With HSE06, we obtain for the (11-20) surface of FeCo5Pd2 [P3m1] (6.4 Å film) (remark: doubtful: the cells may be in different spin or electronic states, so their differences needn't come from the stated change) a WF of 4.30 eV.
Calculations on a cobalt-on-niobium substitution (5-fold site) in γ-Nb4N3 [I4/mmm, no. 139] (1 in 20) with PBEsol yield a substitutional energy of 2.78 eV.
Calculations on a lanthanum-on-strontium substitution in ordered Ba0.5Sr0.5Al2 [F-43m, no. 216] (1 in 4) with HISS+SOC yield an electronic density of states near the Fermi level (within about 0.4 eV) of 0.406 states/eV per atom.
With SCAN, we obtain for Nb3Te4 [P6_3/m, no. 176] (remark: doubtful: it includes the strain energy of another functional's geometry) a formation energy from the elements of -0.51 eV per atom.
With LDA, we obtain for Y2Sc3InN6 [Pmmm, no. 47] a calculated largest Eg near the Fermi energy of 0.353 eV and a calculated energy gap between occupied and unoccupied states of 0.353 eV.
Calculations on Rh4NiZnIn2 [P4/mmm, no. 123] with r2SCAN yield an electronic density of states near the Fermi level (within about 0.4 eV) of 0.520 states/eV per atom, a spin polarisation in the vicinity of the Fermi level of -51.72 % and a maximum spin magnetic moment on a single atom of 1.147 μ_B.
With PBEsol, we obtain for CaZnCdTeO6 [R3, no. 146] an εs of 16.7.
Calculations on a zinc-on-copper substitution in RuCu3Al8 [Pm-3m, no. 221] (1 in 6) with PET-MAD-S 1.6 (machine-learned potential) yield a substitutional energy of 0.34 eV.
With HISS, we obtain for the (10-10) surface of W6Ag [R-3] (6.9 Å film) (remark: doubtful: it includes the strain energy of another functional's geometry) a γ_surf of 3.10 J m⁻².
Calculations on Cu2Bi2O2SSe [P4mm, no. 99] with HSE06+D3(BJ) yield a CBM effective mass of 0.32 mₑ.
With WC, we obtain for La2Ni3Au4 [Fmmm] (remark: doubtful: it includes the strain energy of another functional's geometry) a formation energy from the elements of -0.47 eV per atom.
Calculations on the neutral oxygen vacancy (next to 3 Sc) in Y2LuScO6 [P-6m2, no. 187] (30-atom cell, from the pure elements) with HSE06 (remark: doubtful: it includes the strain energy of another functional's geometry) yield a formation energy E_f of 6.32 eV.
Calculations on the (100) LaAuZn2Ge surface [I4mm, no. 107] (8.5 Å film) with PBEsol yield an electronic density of states near the Fermi level (within about 0.2 eV) of 0.524 states/eV per atom.
Calculations on a rhenium-on-lead substitution in lead dioxide (PbO2) [Pnma, no. 62] (1 in 8) with MS0 (remark: doubtful: it includes the strain energy of another functional's geometry) yield a substitutional energy of -3.65 eV.
Calculations on neutral nitrogen at an interstitial site in Sc6ZrS8 [Fm-3m, no. 225] (30-atom cell) with LDA yield an electronic density of states near the Fermi level (within about 0.4 eV) of 0.440 states/eV per atom.
Calculations on a neutral native rhodium interstitial in RuRhAl12 [Amm2, no. 38] (28-atom cell) with BEEF-vdW yield an electronic density of states near the Fermi level (within about 0.4 eV) of 0.333 states/eV per atom.
Calculations on the (100) La2Pt2In surface [P4/mbm, no. 127] (3.9 Å film) with MS0 (remark: doubtful) yield a WF of 2.11 eV.
With GAM, we obtain for Au2AgZn4 [R-3m, no. 166] an electronic density of states near the Fermi level (within about 0.2 eV) of 0.307 states/eV per atom.
With PBEsol, we obtain for the neutral indium vacancy (site 5 of 6) in In6PSb5 [Cm, no. 8] (36-atom cell, from the pure elements) (remark: doubtful) a formation energy E_f of 2.11 eV.
Calculations on the (110) surface of Fe2CoNi [Pmmm] (8.1 Å film) with PBEsol yield a magnetic moment per atom of 1.87 Bohr magnetons per atom.
With HSE06+D3(BJ), we obtain for a neutral Sb-on-Te antisite (site 2 of 3) in SbGaTe3 [P-1] (30-atom cell) a calculated largest Eg near the Fermi energy of 0.425 eV and a calculated energy gap between occupied and unoccupied states of 0.000 eV.
Calculations on ZrTi2V6Mn3 [Immm, no. 71] with rev-vdW-DF2 (remark: doubtful: it includes the strain energy of another functional's geometry) yield a formation energy from the elements of -0.12 eV per atom.
Calculations on the (11-20) AgIn3 surface [P-6m2, no. 187] (9.7 Å film) with HSE06 (remark: doubtful) yield an electronic density of states near the Fermi level (within about 0.2 eV) of 0.270 states/eV per atom.
Calculations on a neutral native silicon interstitial in Si5C3 [I-42m, no. 121] (32-atom cell, C-rich) with r2SCAN yield a formation energy E_f of 5.48 eV.
With HSE06, we obtain for a neutral Ge interstitial in Sn2Ge3 [I41] (30-atom cell, Sn-rich) (remark: doubtful: it includes the strain energy of another functional's geometry) a formation energy E_f of 3.13 eV.
With HSE06, we obtain for Co substituting for Pt (next to 8 Cu and 4 Pt) in Pt5PdCu6 [P2/m] (1 in 10) an electronic density of states near the Fermi level (within about 0.4 eV) of 0.379 states/eV per atom, a spin polarisation in the vicinity of the Fermi level of -1.81 %, a net spin magnetization integrated over the cell of 2.707 μ_B and a maximum spin magnetic moment on a single atom of 2.523 μ_B.
Calculations on the (001) CaPtGe surface [P2_13, no. 198] (12.9 Å film) with r2SCAN yield a WF of 3.83 eV.
Calculations on the (110) Sc4ZrRu5 surface [P4/mmm, no. 123] (4.5 Å film) with LDA (remark: doubtful: it includes the strain energy of another functional's geometry) yield a γ_surf of 2.28 J m⁻².
With r2SCAN, we obtain for MgPd2Zn [I4/mmm] an a of 4.157 Å and a c lattice constant of 6.790 Å.
With PBEsol, we obtain for the (100) YbFe4Ge2 surface [P4_2/mnm, no. 136] (7.1 Å film) a γ_surf of 1.99 J m⁻².
With r2SCAN+D3(BJ), we obtain for an antimony-on-tin substitution in La5AuSn2 [Pbam, no. 55] (12.5% Sb) an electronic density of states near the Fermi level (within about 0.4 eV) of 0.914 states/eV per atom.
Calculations on RuCo5Al6 [Cmmm, no. 65] with HSE06 yield a calculated Eg of 0.00 eV.